AuGaSTe (Fmmm), at 1 GPa; r2SCAN; average volume per atom: 22.1 Å^3/atom
GaAlPSb (Pm); PBE0; computed lowest direct bandgap: 1.556 eV